First-principles data

| Compound | Space group | Theory | Result |
|---|---|---|---|
| Sn4SSe2Te | Pm, No. 6 | optB88-vdW | hole eff. mass (directional harmonic avg.) 0.656 m_e |
| Ag-Au-Pd compound AgAu4Pd | P-6m2, No. 187 | BLYP | volume per atom 19.2 Å³ per atom |